{"compound": "Sc6SiTe5", "space_group": "C2/m", "system": "(131) surface, ending in Sc over Sc4SiTe5", "method": "DFT (r2SCAN)", "scalar surface stress ½ Tr f (positive if tensile) [N/m]": 1.6}